{"compound": "monoclinic CuNiO2", "space_group": "C2/m, monoclinic", "method": "DFT-PBEsol", "mean density of states in a window of roughly ±0.4 eV centred on E_F [states/eV per atom]": 0.397, "spin polarization around the Fermi energy [%]": 50.20, "max. atomic spin moment m_s [μ_B]": 1.099}
{"compound": "rock-salt scandium monoselenide", "space_group": "Fm-3m, cubic", "system": "(001) biaxial strain, ε = -2%", "method": "DFT-PBEsol", "remark": "without LO-TO splitting", "top zone-centre optical mode [1/cm]": 279}
{"compound": "In7NAs6", "space_group": "R3", "method": "HISS", "calculated band gap [eV]": 0.45}
{"compound": "B2 PdCu", "method": "rMS-RPBEl", "mean density of states in a window of roughly ±0.4 eV centred on E_F [states/eV per atom]": 1.165}
{"compound": "K2Zn2AsSb", "space_group": "P-6m2", "method": "GAM", "shear modulus (VRH average) [GPa]": 14.98, "aggregate Young's modulus Y (VRH) [GPa]": 36.71, "C11 [GPa]": 64.75, "C12 [GPa]": 21.47, "C13 [GPa]": 5.41, "C33 [GPa]": 28.70}
{"compound": "monoclinic silver metaborate", "space_group": "C2/m, monoclinic", "method": "DFT-PBEsol", "conduction-band effective mass [m_0]": 0.72}
{"compound": "orthorhombic ordered Cd0.5Zn0.5Se0.5Te0.5", "space_group": "Pmm2, orthorhombic", "system": "(001) biaxial strain, ε = +3%", "method": "SOGGA", "strain energy [meV/atom]": 7.470, "mean in-plane stress (negative in compression) [GPa]": 1.463}
{"compound": "tetragonal ordered Cd0.4Zn0.6O", "space_group": "I-4m2, tetragonal", "method": "DFT (r2SCAN)", "lowest optical-branch frequency at the BZ center (negative for an imaginary mode) [1/cm]": 47.15, "lattice thermal conductivity at 300 K, averaged over x, y and z [W/m-K]": 13.32, "κ_lat ⊥ c at 300 K [W/m-K]": 16.43, "average lattice thermal conductivity of the isotopically pure crystal at 300 K [W/m-K]": 14.06}
{"compound": "alpha-silver gallium oxide", "space_group": "R-3m, rhombohedral", "method": "DFT (r2SCAN)", "lowest optical-branch frequency at the BZ center (negative for an imaginary mode) [1/cm]": 80.48}
{"compound": "orthorhombic ZrGaAl", "space_group": "Pmma, orthorhombic", "method": "DFT-PBEsol", "remark": "doubtful: it relaxed to a cell whose proportions differ from the given one's by over 8%", "mean density of states in a window of roughly ±0.2 eV centred on E_F [states/eV per atom]": 0.378}
{"compound": "tetragonal AgNi4Zn5", "space_group": "P4/mmm, tetragonal", "method": "DFT (LDA)", "remark": "doubtful: it includes the strain energy of another functional's geometry", "formation energy from the elements [eV per atom]": -0.23}
{"compound": "Al2NP", "space_group": "P3m1", "method": "rSCAN", "calculated band gap [eV]": 0.23}
{"compound": "hexagonal sodium indate", "space_group": "P6_3/mmc, hexagonal", "method": "BEEF-vdW", "calculated band gap [eV]": 1.87, "experiment": "NaInO2 (R-3m): band gap 3.9 eV (powder)"}
{"compound": "Tl2VF6", "space_group": "Fm-3m", "method": "SCAN+rVV10", "magnetization M [μB/atom]": 0.11}
{"compound": "tetragonal Ag2HgSnTe4", "space_group": "I-42m, tetragonal", "method": "r2SCAN+rVV10", "formation energy from the elements [eV per atom]": -0.14}
{"compound": "rhombohedral Mo4Rh", "space_group": "R-3m, rhombohedral", "method": "r2SCAN+SOC", "formation energy from the elements [eV per atom]": 0.10}